Computed values

Task: estimate the RPBE//rev-vdW-DF2 result for the conversion of surface-bound CH₃CH₂OH to surface-bound CH₂CH₂OH and one H adatom on Ru(0001) with acac preadsorbed at an areal density of 2.5 nm⁻² (1.59 nm² cell, acac: acetylacetonate) (remark: the clean surface's cell may differ in width).
Answer: energy of the transition state less that on the clean surface, both relative to the gas 0.43 eV

Q: What does ωB97X-D3(BJ) give for the reactant complex of the gas-phase abstraction Ru(MeCp)2 + H → Ru(cyclo[C(CH2)CHCHCHCH])(MeCp) + H2 (2S+1 = 2)?
A: The entropy at 298 K and 1 bar relative to the separated reactants is -54.3 J/(mol K), the total Hirshfeld charge on the first reactant's atoms is -0.02 e and the net spin population on the first reactant's atoms is 0.04.

Q: What does RPBE give for an undercoordinated Ge atom (three bonds to Si, one dangling bond) near the boundary between SiO₂ and the (001) surface of relaxed Si₀.₇₅Ge₀.₂₅ (0.5 Å into the Si0.75Ge0.25 from interface 2, total charge 0, reaction: Ge• + HF → Ge-F + H) (remark: one path at one site in one model; the released atom ends up bonded, not free; the products have a lower arrangement; not checked against measurements)?
A: The energy of the final state relative to the neutral dangling bond alone and HF in the gas is 0.37 eV.

Task: estimate the RPBE//r2SCAN+rVV10 result for the ligand transfer F* + Hhfac → hfac* + HF, which hands hfac to a top Sn atom (originally bonded to 6 F) on SnF₄(001) (A = 1.65 nm² per surface cell) (remark: not checked against measurements).
Answer: adsorption energy before reaction (negative if bound) 0.27 eV, reaction energy (from the separated reactants to the separated products) 1.02 eV, reaction energy (from the separated reactants to the adsorbed products, before desorption) 1.18 eV and desorption energy of the gaseous product -0.16 eV

Q: What does HSE06 on r2SCAN geometries give for an O atom (neighbours Ga at 1.87 Å (which has 5 O), In at 1.99 Å (5 O), In at 2.17 Å (6 O); 2.56 Å from the defect) at an O vacancy (charge +2; the missing O was bonded to 2 In and 2 Ga; nearest metals In at 2.2 Å, Ga at 2.3 Å, Ga at 2.4 Å, In at 2.7 Å and Ga at 3.3 Å) in amorphous InGaZnO₄ (a-InGaZnO₄) (remark: such values missed their lab check; a learned potential made the glass)?
A: The quadrupole coupling C_Q of ¹⁷O is 5.47 MHz and the field-gradient asymmetry η is 0.86.

Task: estimate the transition-state theory on ωB97M-V//r2SCAN+rVV10 result for the ligand transfer F* + AlCl(CH3)2 → CH3* + AlFCl(CH3), which hands CH3 to a top Sr atom (originally bonded to 7 F) on SrF₂(111) (A = 1.29 nm² per surface cell) (remark: r2SCAN+rVV10 missed its lab check on barriers; a higher saddle may lie on the way; the products lie above the transition state).
Answer: log10 of the rate constant of crossing the barrier in s⁻¹ (from the adsorbed state, 150 °C) -16.4, log10 of the rate constant of crossing the barrier in s⁻¹ (from the adsorbed state, 250 °C) -10.9 and log10 of the rate constant of crossing the barrier in s⁻¹ (from the adsorbed state, 350 °C) -7.1

Task: estimate the transition-state theory with Eckart tunneling on ωB97M-V//ωB97X-D3(BJ) result for the ligand redistribution HfF₄(g) + BBr₃(g) → HfBrF₃(g) + BBr₂F(g) (remark: not checked against measurements; part of the path wasn't followed, so the barrier may be higher; overstated, as the saddle lies below the reactants).
Answer: log10 of the rate constant in cm³ molecule⁻¹ s⁻¹ (100 °C, high-pressure limit) -12.7, log10 of the rate constant in cm³ molecule⁻¹ s⁻¹ (200 °C, high-pressure limit) -13.0, log10 of the rate constant in cm³ molecule⁻¹ s⁻¹ (300 °C, high-pressure limit) -13.2 and log10 of the rate constant in cm³ molecule⁻¹ s⁻¹ (400 °C, high-pressure limit) -13.3

Q: What does ωB97X-D3(BJ) give for the gas-phase ligand exchange WO2Cl2 + Al(N(CH3)2)3 → WO2(N(CH3)2)Cl + Al(N(CH3)2)2Cl?
A: The reaction entropy at 298 K and 1 bar is 20.8 J/(mol K) and the zero-point contribution to the reaction enthalpy is 1.7 kJ/mol.

Q: What does r2SCAN+rVV10 give for Fe_5 on single-layer MoTe₂ (most favorable lying-down configuration) (remark: the flat form isn't level)?
A: The shortest Fe-Fe distance within the cluster is 2.33 Å, the shortest distance to a surface Te atom is 2.56 Å, the net Bader charge on the cluster is 0.78 e, the net Hirshfeld spin moment on the cluster is 15.9 μB and the adhesion energy against the free cluster frozen in this shape (positive if bound) is 3.72 eV.

Q: What does LAK on r2SCAN geometries give for an In atom (bonded to 5 O; 3.64 Å from the defect) at an O vacancy with one H 2.9 Å away (charge -1; as H on metal; the missing O was bonded to 3 In and 1 Zn; the metals nearest to the vacant site are In at 1.9 Å, In at 2.1 Å, Zn at 2.2 Å, In at 2.2 Å and In at 3.6 Å) in amorphous oxide with a metal composition of In:Ga:Zn = 4:1:1 (remark: such values missed their lab check, which had only other elements; a learned potential made the glass; it may ionize in a larger cell; metals trap two of the electrons, and in HSE06 such forms are almost never as stable as charge +1)?
A: The quadrupole coupling C_Q of ¹¹⁵In is -204 MHz.

Q: What does DD-PBE0 on HSE06 geometries give for the complex formed by Hf-site Y and a Si antisite on the Hf site in zircon-type HfSiO₄ (charge -2, spin 1/2, about C1 symmetry, nucleus: O with 2 Si at 1.65 to 1.75 Å and 1 Hf at 2.31 Å, 1.75 Å from the atom with the most spin)?
A: The isotropic ¹⁷O hyperfine coupling a is -73.8 MHz, the axial ¹⁷O hyperfine coupling b (A∥ = a + 2b) is -7.38 MHz, the quadrupole coupling eQVzz/h of ¹⁷O is -4.89 MHz and the net spin on the atom (in its Voronoi cell) is 0.047 electrons.

Task: estimate the r²SCAN result for the 91 O atoms in amorphous oxide with a metal composition of In:Ga:Zn = 2:1:2 (undefected host, quenched structure no. 6) (remark: not checked against measurements; a learned potential made the glass).
Answer: mean initial-state O 1s binding-energy shift (of the 3 bonded to 2 Ga and 1 Zn, relative to the mean of all) 0.02 eV, mean initial-state O 1s binding-energy shift (of the 5 bonded to 1 Ga and 2 Zn, relative to the mean of all) -0.10 eV, mean initial-state O 1s binding-energy shift (of the 5 bonded to 2 In and 1 Ga, relative to the mean of all) -0.01 eV, mean initial-state O 1s binding-energy shift (of the 5 bonded to 2 In, 1 Ga and 1 Zn, relative to the mean of all) -0.07 eV, mean initial-state O 1s binding-energy shift (of the 10 bonded to 2 In and 1 Zn, relative to the mean of all) -0.45 eV and mean initial-state O 1s binding-energy shift (of the 6 bonded to 2 In and 2 Zn, relative to the mean of all) 0.02 eV

Task: estimate the HSE06 result for interstitial C close to the interfaces between SiO₂ and both polar basal faces of 4H-SiC (model 3) (4.8 Å deep in amorphous SiO₂, counted from interface 1 (Si face (0001) of 4H-SiC), coordinated by 1 O and 1 Si at charge +2, by 1 O and 2 Si at charge -2) (remark: one site in one model; includes a wider rearrangement of the stack; the defect moves or rebonds away from this site; its depth differs with its charge; this method missed its lab check).
Answer: transition level above valence band of 4H-SiC (+2/0) 0.38 eV, transition level below conduction band of 4H-SiC (+2/0) 2.75 eV, transition level above valence band of amorphous SiO2 (+2/0) 3.04 eV and transition level below conduction band of amorphous SiO2 (+2/0) 4.43 eV

Task: estimate the r2SCAN+rVV10 on rescaled rev-vdW-DF2 geometries result for inward hopping of N at the Al termination of RuAl(100) (5.6 N/nm² (4/cell), weakest-bound adatom, surface → subsurface (≤ 2.15 Å deep), most stable site of each, rest on the surface) (remark: not checked against measurements; the saddle leads to a state with another adatom moved).
Answer: overall barrier (without zero-point energy) 1.87 eV

Q: What does r²SCAN give for He trapped at a vacancy of V in VSi2 (space group P6222) (He next to 10 Si and 4 V) (remark: rough, from a coarse k-mesh)?
A: The relaxation volume is 1.4 Å³.

Task: estimate the G0W0@r2SCAN + r2SCAN relaxation energies result for O-site As in O4 Sn1 Zn2 (space group P4₁22) (Wyckoff site 8d, coordinated by 3 Zn and 1 Sn at an average distance of 2.04 Å) (remark: a charge may not be stable; the host's gap may be too narrow; not converged with the cell's size; not checked against measurements).
Answer: transition level above valence band (+2/+1) 2.29 eV

Q: What does DD-RSH-CAM give for Ag on Zn's site in MgZnSe2 (space group P-4m2) (an ordered alloy) (remark: a lower state may be missing; this method missed its lab check on levels)?
A: The emission width at 300 K (electron capture at charge 0) is 0.29 eV.

Q: What does HSE06 on r2SCAN geometries give for an O atom (bonded to 3 Zn; 2.91 Å from the defect) at an O vacancy with one H 3.7 Å away (charge -1; as H on metal; the missing O was bonded to 4 Zn; the metals nearest to the vacant site are Zn at 1.3 Å, Zn at 1.7 Å, Zn at 1.7 Å, Zn at 2.8 Å and In at 3.3 Å) in amorphous In-Zn mixed oxide with a molar In-to-Zn ratio of 1:3 (remark: such values missed their lab check; a learned potential made the glass; it may ionize in a larger cell; metals trap two of the electrons, and in HSE06 such forms are almost never as stable as charge +1; includes a lasting rearrangement of the glass)?
A: The quadrupole coupling C_Q of ¹⁷O is -2.84 MHz.

Task: estimate the HSE06 result for the complex formed by a vacant O site and Al-site La in corundum (Al₂O₃) (μ_tot(q = -1) = 1 μB, μ_tot(q = -2) = 0 μB) (remark: the spin is unsure).
Answer: mass-weighted displacement ΔQ between the charge states (-1/-2) 1.67 amu^½ Å and largest displacement of an atom between the charge states (-1/-2) 0.15 Å

Task: estimate the ωB97X-D3(BJ) result for a reaction intermediate along the gas-phase insertion pathway from ScBr₃ and SiF₂ to Sc(SiBrF₂)Br₂ (2S+1 = 1, both reactant-side and product-side bonds present).
Answer: entropy at 298 K and 1 bar relative to the separated reactants -153.8 J/(mol K), Sc-F distance (shorter additional bond between the two reactants) 2.18 Å, Sc-F Mayer bond order (shorter additional bond between the two reactants) 0.28, Sc-F distance (longer additional bond between the two reactants) 2.37 Å, Sc-F Mayer bond order (longer additional bond between the two reactants) 0.20 and total Hirshfeld charge on the first reactant's atoms -0.03 e

Task: estimate the r²SCAN result for an excess Rh atom in non-crystalline Zn₂SiO₄ (charge state 0, averaged over the lowest-energy site in each cell) (remark: not checked against measurements; a learned potential made the glass; the glass settled further in some cells).
Answer: solution energy (against bulk Rh) 2.51 eV and solution energy (against a free Rh atom) -2.89 eV

Task: estimate the DD-PBE0 on HSE06 geometries result for the complex formed by an interstitial H atom and Si on a lattice site in diamond-cubic Ge (at the measured lattice, charge 0, spin 1/2, about C3v symmetry, nucleus: Ge with 4 Ge at 2.44 to 2.45 Å, 7.66 Å from the atom with the most spin, mean of 3 alike) (remark: this charge is never the stable one; probably depends on the cell's size).
Answer: net spin on the atom (in its Voronoi cell) 0.007 electrons

Q: What does HSE06 give for a near-interfacial C DB (three back bonds to Si) with added H in a stack of Al₂O₃ on (0001)-face 4H-SiC (1.0 Å from the Al₂O₃/4H-SiC(000-1) C-face interface (interface 2), on the 4H-SiC side) (remark: one site in one model; a lower structure may be missing; a lower state of another sort isn't counted; this method missed its lab check)?
A: The binding energy (positive if bound) relative to interstitial H 4.8 Å into the 4H-SiC (Fermi level at the VBM of 4H-SiC) is 2.59 eV, the binding energy (positive if bound) relative to interstitial H 4.8 Å into the 4H-SiC (Fermi level at mid-gap of 4H-SiC) is 3.98 eV and the binding energy (positive if bound) relative to interstitial H 4.8 Å into the 4H-SiC (Fermi level at the CBM of 4H-SiC) is 1.27 eV.

Task: estimate the DD-r2SCAN result for Al-site Os in wurtzite AlN (μ_tot(q = +2) = 1 μB, μ_tot(q = +1) = 0 μB) (remark: such values missed their lab check).
Answer: relaxation energy (charge +2, from the geometry of charge +1) 0.69 eV, Huang Rhys factor (charge +2, from the geometry of charge +1) 13, effective phonon energy (charge +2, along the +2/+1 configuration coordinate) 43 meV, relaxation energy (charge +1, from the geometry of charge +2) 0.71 eV, Huang Rhys factor (charge +1, from the geometry of charge +2) 13 and effective phonon energy (charge +1, along the +2/+1 configuration coordinate) 44 meV

Q: What does r2SCAN molecular dynamics give for the recoil ejection of GaCl from the surface of GaN(0001), with three Cl for every four top Ga atoms (kick along the outward normal to the group GaCl as a whole with ligands that it shared with its neighbours, which has 3 Ga-N, 1 Ga-Cl and 1 Cl-Ga bonds to the surface and whose Ga lies 2.12 Å below the highest atom, 1.05 nm² cell at 0 K, one trajectory after a recoil of 8.724 eV, the departing fragment being the kicked atoms with any ligands that hung on them, less any that have broken away) (remark: may be off, as the trajectory didn't conserve energy well)?
A: The rise of the departing fragment (at 201.44 fs) is 3.51 Å, the rise of the departing fragment (at 274.42 fs) is 4.01 Å, the rise of the departing fragment (at 395.12 fs) is 4.50 Å and the rise of the departing fragment (at 456.87 fs) is 5.01 Å.

Task: estimate the LAK on r2SCAN geometries result for an O atom (bonded to 1 Ga and 2 Zn; 2.86 Å from the defect) at an O vacancy holding one H (charge -1; as H on metal; the missing O was bonded to 1 In and 2 Ga; nearest metals Ga at 1.9 Å, Ga at 1.9 Å, Zn at 3.0 Å, Ga at 3.1 Å and Ga at 3.2 Å) in amorphous In-Ga-Zn oxide (In:Ga:Zn = 1:2:1) (remark: such values missed their lab check; a learned potential made the glass; it may ionize in a larger cell; metals trap two of the electrons, and in HSE06 such forms are almost never as stable as charge +1; includes a lasting rearrangement of the glass).
Answer: quadrupole coupling C_Q of ¹⁷O 5.13 MHz

Q: What does PBEsol on r2SCAN geometries give for the recoil ejection of O from the surface of rearranged form of fluorinated wurtzite ZnO(10-10), with F (O atom held by 3 O-Zn bonds to the surface, 1.73 Å below the outermost atom, recoil direction 25° from the outward normal with random open azimuth, 1.34 nm² cell, 0 K) (remark: not checked against measurements)?
A: The frozen-atom removal energy (to take neutral O far away with every atom frozen) is 6.89 eV.

Q: What does PBEsol on HSE06 geometries give for the complex formed by O-site N and O-site F in cubic Y₂O₃ (space group Ia-3) (charge +1, spin 1/2, about C1 symmetry, nucleus: O with 4 Y at 2.26 to 2.30 Å, 2.95 Å from the atom with the most spin)?
A: The isotropic ¹⁷O hyperfine coupling a is -3.34 MHz, the axial ¹⁷O hyperfine coupling b (A∥ = a + 2b) is -5.60 MHz, the quadrupole coupling eQVzz/h of ¹⁷O is -0.51 MHz and the net spin on the atom (in its Voronoi cell) is 0.035 electrons.

Q: What does LAK on r2SCAN geometries give for an O atom (bonded to 2 In and 2 Zn; 3.03 Å from the defect) at an O vacancy holding one H (charge +1; as H on metal; the missing O was bonded to 2 In and 2 Zn; nearest metals Zn at 1.5 Å, In at 2.2 Å, In at 2.3 Å, Zn at 2.3 Å and Zn at 3.4 Å) in amorphous oxide with a metal composition of In:Ga:Zn = 3:1:1 (remark: such values missed their lab check; a learned potential made the glass)?
A: The quadrupole coupling C_Q of ¹⁷O is -1.96 MHz.

Q: What does r2SCAN molecular dynamics give for one impact of a neutral 15 eV He atom on bare (100) face of W (normally incident, aimed 1.86 Å from one top-layer W atom and 1.91 Å from another, substrate temperature 0 K, depths relative to the highest substrate atom, negative above it) (remark: one trajectory, not a mean)?
A: The gain in potential energy (at 253.9 fs) is 10.17 eV.

Q: What does r2SCAN+rVV10//rev-vdW-DF2 give for CH₃(ads) on Rh(100) (lateral cell area: 1.16 nm²)?
A: The mean adsorption energy per adsorbate (negative if bound) (0.9 per nm²) is -2.19 eV, the mean adsorption energy per adsorbate (negative if bound) (3.4 per nm²) is -2.18 eV, the mean adsorption energy per adsorbate (negative if bound) (5.2 per nm²) is -2.16 eV, the mean adsorption energy per adsorbate (negative if bound) (6.9 per nm²) is -2.11 eV, the mean adsorption energy per adsorbate (negative if bound) (8.6 per nm²) is -2.01 eV and the mean adsorption energy per adsorbate (negative if bound) (10.3 per nm²) is -1.84 eV.

Task: estimate the LDA on r2SCAN+rVV10 geometries result for (111)-oriented polar orthorhombic Hf₀.₅Zr₀.₅O₂ (space group Pca2_1) between short-circuited (0001)-oriented ruthenium electrodes (6 cation planes thick, ordered alloy, hcp Ru strained to fit the film, abrupt single-domain model, polarization counted from cubic fluorite, with Zr in place of all the outermost cations at its top interface, polarized toward the top interface) (remark: not checked against measurements).
Answer: shift of the top interface's electron barrier from the stoichiometric interface's 0.07 eV